Simulation summary

Task: estimate the DFT (r2SCAN) result for polar orthorhombic (Pca21) HfO2 with Ba on 3.12% of the cation sites and compensating vacancies on 1.56% of the O sites (clamped to the polar phase's (111) plane at +1% biaxial strain, in its own lowest orientation, one quasi-random Hf31BaO63 cell) (remark: not checked against measurements).
Answer: energy relative to the polar Pca21 film 0.0 meV per formula unit

Q: What does PBEsol on r2SCAN+rVV10 geometries give for (001)-oriented polar orthorhombic Hf0.5Zr0.5O2 (space group Pca2_1) between short-circuited (110)-oriented molybdenum electrodes (8 cation planes thick, ordered alloy, bcc Mo strained to fit the film, abrupt single-domain model, polarization counted from cubic fluorite, with Al in place of all the outermost cations and 1/2 O removed for each outermost cation at its top interface, at the bottom electrode) (remark: the same calculation in r2SCAN+rVV10 missed its lab check; includes any change in the interface's bonding)?
A: The change in the electron barrier on polarization switching (pointing away from the electrode minus toward it) is 0.10 eV.

Q: What does B2GP-PLYP-D3(BJ)//ωB97X-D3(BJ) give for the gas-phase dissociative ionization e⁻ + ZrH(NHMe)3 → Zr(NHMe)3 + H⁺ + 2 e⁻ (remark: not checked against measurements)?
A: The thermochemical threshold energy at 0 K is 16.71 eV.

Task: estimate the scalar-relativistic CCSD(T) result for an isolated pair of neutral B and Zr atoms (lowest electronic state found, classical scattering by the repulsive part of the potential, by centre-of-mass energy) (remark: not checked against measurements).
Answer: momentum-transfer cross section (at 100 eV) 2.40 Å², momentum-transfer cross section (at 300 eV) 1.35 Å², momentum-transfer cross section (at 1000 eV) 0.602 Å² and momentum-transfer cross section (at 3000 eV) 0.252 Å²

Task: estimate the HSE06 on r2SCAN+rVV10 geometries result for a 4-layer stack of H-MoTe2 in AbA BcB CbC BaB stacking (stacking listed bottom to top, anions in uppercase) (remark: not checked against measurements).
Answer: valence band maximum relative to the vacuum above (at Γ) -5.192 eV, share of the valence band maximum on layer 1 from the bottom 5 %, share of the valence band maximum on layer 2 from the bottom 35 %, share of the valence band maximum on layer 3 from the bottom 47 %, share of the valence band maximum on layer 4 from the bottom 13 % and conduction band minimum relative to the vacuum above (at 0.60 of the way from Γ to K) -3.858 eV

Task: estimate the PBE0-D3(BJ) result for the gas-phase reaction CH3CHCHC(CH3)O → CH3CHCHCO + CH3.
Answer: reaction enthalpy at 298 K 339.3 kJ/mol and reaction entropy at 298 K and 1 bar 177 J/(mol K)

Q: What does HSE06 ΔSCF on r2SCAN+rVV10 geometries give for an N atom (bonded to H and 2 C) of intact adsorbed pyrrole on dried amorphous SiO2, with strained, exposed Si and 1.4 free OH per nm² (coverage 0.69 per nm²) (remark: its lab check passed, but had no case like this; one small patch, and a learned potential made the glass; the surface is metastable, as it has a lower form)?
A: The core-level N 1s binding energy (from the vacuum level of the adsorbate-free surface, calibrated to one measured line) is 407.28 eV.

Task: estimate the hybrid DFT (HSE06) result for the Fe–vacancy complex (Fe_Ga–Va_N) in GaN (charge +1, spin 5/2, about Cs symmetry, nucleus: Ga with 4 N at 1.94 to 1.95 Å, 3.19 Å from the atom with the most spin, mean of 2 alike).
Answer: net spin on the atom (in its Voronoi cell) 0.012 electrons, net s spin on the atom (in its PAW sphere) 0.002 electrons, net p spin on the atom (in its PAW sphere) 0.006 electrons and net d spin on the atom (in its PAW sphere) 0.004 electrons

Task: estimate the HSE06 + Boltzmann transport with a constant mean free path result for Ga2NiY (Cmcm) (relaxed using the r2SCAN functional, a the shortest axis and b the longest) (remark: not checked against measurements).
Answer: transverse orbital magnetoresistance Δρ/ρ (averaged over three axes, with field times mean free path at 100 T nm) 1.3 %, transverse orbital magnetoresistance Δρ/ρ (averaged over three axes, with field times mean free path at 1000 T nm) 26 %, longitudinal orbital magnetoresistance Δρ/ρ (averaged over three axes, with field times mean free path at 100 T nm) 0.31 % and longitudinal orbital magnetoresistance Δρ/ρ (averaged over three axes, with field times mean free path at 1000 T nm) 7.4 %

Q: What does PBE0-D3(BJ)//ωB97X-D3(BJ) give for non-resonant production of the Pt⁺/F⁻ ion pair by electron impact on gaseous PtF (remark: not checked against measurements; includes a large, rough spin-orbit shift)?
A: The thermochemical threshold energy at 0 K is 9.20 eV.

Task: estimate the optB88-vdW on rev-vdW-DF2 geometries result for an ordered monolayer of the phosphonic acid C6H7O3P (R-PO(OH)2 → RPO3H* + ½ H2, R = phenyl) on bare Cu(111) (5.21 molecules per nm², 2 per cell) (remark: this kind of calculation missed its lab check; such changes were mostly too negative; noisy by about 0.05 eV).
Answer: change in work function on coating -1.30 eV

Q: What does hybrid DFT (HSE06) give for interstitial O in a W(001)/orthorhombic Hf0.5Zr0.5O2/W(001) stack (in the electrode, 2.9 Å from interface 1, 7.5×10¹³ cm⁻²) (remark: one site in one model; not checked against measurements)?
A: The formation energy at the electrode's Fermi level (against O2 molecules) is 0.04 eV.

Task: estimate the ωB97M-V//ωB97X-D3(BJ) result for gaseous Ag (name: silver atom) (remark: not checked against measurements).
Answer: adiabatic electron affinity 1.09 eV

Q: What does r2SCAN-D4//PBE0-D3(BJ) give for the gas-phase reaction SnCl3(NHMe) → SnHCl3 + HN=CH2 (remark: not checked against measurements)?
A: The reaction enthalpy at 298 K is 117.6 kJ/mol.

Q: What does rev-vdW-DF2 give for solid C12H27S3Sb (SMILES CC(C)(C)[S][Sb]([S]C(C)(C)C)[S]C(C)(C)C) (molecular crystal, space group P63, 2 formula units per primitive cell, an ordered model of a disordered crystal)?
A: The mean Sb-S bond length is 2.475 Å, the shortest intermolecular Sb-S contact is 3.83 Å, the shortest intermolecular H-H contact is 2.15 Å and the shortest intermolecular S-H contact is 2.95 Å.

Q: What does r2SCAN+rVV10 give for Ca-doped polar orthorhombic Hf0.5Zr0.5O2 (Pca2₁) with Ca on 3.12% of cation sites and charge-compensating vacancies on 1.56% of O sites ((111) layer biaxially strained by -1%, one Zr16Hf15CaO63 quasirandom cell, no configurational averaging)?
A: The mean Born effective charge of Ca is 2.55 e, the mean Born effective charge of Hf is 5.22 e, the mean Born effective charge of Zr is 5.30 e and the mean Born effective charge of O is -2.63 e.

Task: estimate the r2SCAN+rVV10 result for polar orthorhombic (Pca21) ZrO2 with Sr on 3.12% of the cation sites and compensating vacancies on 1.56% of the O sites ((111) film at +2% biaxial strain, one quasi-random Zr31SrO63 cell).
Answer: effective coordination number of Sr 6.3, mean bond length of Sr 2.457 Å, effective coordination number of Zr 6.5, mean bond length of Zr 2.150 Å, effective coordination number of O 3.3 and mean bond length of O 2.152 Å

Q: What does r2SCAN+rVV10 give for an antipolar Pbca Hf0.5Zr0.5O2 (211) slab in vacuum (3 cation layers) (10.0 x 5.2 x 5.1 Å reference cell for hkl, interleaved Hf and Zr planes, uncovered surfaces) (remark: not checked against measurements)?
A: The surface energy (mean of both faces) is 1.56 J/m², the energy relative to the bulk monoclinic (P21/c) phase is 752.8 meV per cation, the energy of the crystal that it was cut from relative to the bulk monoclinic (P21/c) phase is 21.6 meV per cation and the magnitude of the difference between its faces' vacuum levels is 0.01 eV.

Task: estimate the r2SCAN+rVV10 result for a free-standing (010) film of 6 cation layers cut from monoclinic (P21/c) HfO2 (with 1 HCl taken up on each face per 26 Å² cell) (remark: not checked against measurements; sensitive to the arrangement of H).
Answer: magnitude of the difference between its faces' vacuum levels 0.00 eV and change in ionisation energy from the bare film (from the bulk band edge, mean of both faces) 0.09 eV

Task: estimate the r2SCAN+rVV10 result for rutile-phase TiO2 ((100) film clamped to the lattice of SnO2, space group Pnn2) (remark: not checked against measurements).
Answer: mean bond length of Ti 1.920 Å, shortest bond of Ti 1.842 Å, effective coordination number of Ti 4.6, largest displacement of Ti from its ideal site 0.28 Å and largest displacement of O from its ideal site 0.06 Å

Q: What does BEEF-vdW on rescaled rev-vdW-DF2 geometries give for oxygen outdiffusion at the silicon-terminated (111) surface of C54 TiSi2 (axes a < b < c, 1.5 O atoms/nm², from its most stable site 2.15 to 4.3 Å deep to that up to 2.15 Å deep) (remark: not checked against measurements; the clean surface is partly reconstructed)?
A: The overall barrier (without zero-point energy) is 0.48 eV.

Task: estimate the rev-vdW-DF2//r2SCAN+rVV10 result for hexafluoroacetylacetone (enol) adsorbed on amorphous Si2N2O with 1.7 NH2, 3.4 OH and 3.4 NH per nm² (associative (non-dissociative) adsorption at 0.85 nm⁻²) (remark: not checked against measurements; one small patch, and a learned potential made the glass; the surface is metastable, as it has a lower form; at best metastable, as a reacted form is lower in r2SCAN+rVV10).
Answer: adsorption energy (negative if bound) -0.58 eV

Q: What does HSE06 on r2SCAN geometries give for vacancy-assisted Ru migration in TaC (Fm-3m) (replacing tantalum, with a tantalum-site vacancy as its partner) (remark: not checked against measurements; a hybrid on so coarse a k-mesh is unreliable in a metal; activation energies built on it missed their lab check)?
A: The migration barrier (in all three dimensions) is 5.06 eV.

Q: What does B2GP-PLYP-D3(BJ)//ωB97X-D3(BJ) give for the gas-phase reaction e + GeH2(SiH3) → GeH(SiH3) + H⁺ + 2e (remark: not checked against measurements)?
A: The thermochemical threshold energy at 0 K is 16.11 eV.

Q: What does B2GP-PLYP-D3(BJ)//ωB97X-D3(BJ) give for the gas-phase dissociative electron attachment e⁻ + TaCl4(NEt2) → TaCl3(NEt2) + Cl⁻ (remark: not checked against measurements)?
A: The thermochemical threshold energy at 0 K is 0.39 eV.

Task: estimate the ωB97M-V/SMD//B3LYP-D4 with 12 explicit outer waters result for [SnF5(H2O)]⁻ in aqueous solution (singlet octahedral complex).
Answer: total intrinsic atomic orbital charge on the outer waters -0.01 e

Task: estimate the r2SCAN + transition-state theory with a kT/h prefactor result for a regular Si-Si bond near the SiO2/Si0.5Ge0.5(001) interface with Si0.5Ge0.5 strained to Si (1.6 Å into the Si0.5Ge0.5 from interface 1, total charge +1, reaction: Si-H-Si → Si-Si + H on a nearby anion) (remark: one path at one site in one model; the products have a lower arrangement; not checked against measurements).
Answer: log10 of the zero-point-corrected reverse rate per second (at 125 °C) 6.3 and log10 of the zero-point-corrected reverse rate per second (at 400 °C) 9.2

Q: What does HSE06 ΔSCF on r2SCAN geometries give for a Zn atom (neighbours O at 1.95, 1.97 and 2.00 Å; H at 1.63 Å; nearest metal Ga at 2.83 Å; 1.63 Å from the defect) at an O vacancy holding two H (charge 0; as two H on metals; the missing O was bonded to 1 In, 1 Ga and 1 Zn; nearest metals Ga at 1.8 Å, Zn at 2.2 Å, In at 2.3 Å, Zn at 2.8 Å and Ga at 3.6 Å) in non-crystalline InGaZnO4 (remark: not checked against measurements; a learned potential made the glass; includes a lasting rearrangement of the glass)?
A: The core-level Zn 2p binding-energy shift (relative to its element's mean in the defect-free film) is 0.19 eV.

Q: What does r2SCAN+rVV10 give for C2H2 adsorbed on OH-terminated amorphous Al2O3 (7.2 OH nm⁻²) (associative (non-dissociative) adsorption at 0.90 nm⁻²) (remark: one small patch, and a learned potential made the glass; the surface is metastable, as it has a lower form; at best metastable, as a reacted form is lower in r2SCAN+rVV10; some Bader basins are ill defined)?
A: The net Bader charge on the adsorbate is 0.02 e.

Q: What does a mean-field microkinetic model on r2SCAN+rVV10//rev-vdW-DF2 (worse than guessing on published processes) give for thermal ALD of Ir on Ir(211) from Ir(cod)Cp, then N2H4 (doses: 10 Pa for 2 s then 100 Pa for 10 s, with 5 s purges, cod: 1,5-cyclooctadiene) (remark: this model missed its lab check; every site acts as a step edge in the model; the model has no sink for the precursor's carbon, so any that stays limits growth; near this end, the cycles swing, perhaps falsely, and their mean is taken)?
A: The lowest temperature of the ALD window (scanned from 50 to 400 °C) is 400 °C.

Q: What does binary-encounter-Bethe (BEB) theory on Hartree-Fock orbitals with an ωB97M-V threshold give for gaseous CoMe2 (name: dimethylcobalt) (remark: not checked against measurements; its ionization threshold is unsure; Hartree-Fock's electronic state may differ from DFT's)?
A: The peak total electron-impact ionization cross section is 9.42 Å² and the electron energy at the peak of the ionization cross section is 75 eV.

Q: What does RPBE ΔSCF on r2SCAN+rVV10 geometries give for a P atom (bonded to 3 H, and to Al of the surface) of intact adsorbed PH3 on bare Al(111) (coverage 0.91 per nm²) (remark: its lab check passed, but had no case like this)?
A: The core-level P 2p3/2 binding energy (from the Fermi level, calibrated to one measured line) is 131.29 eV.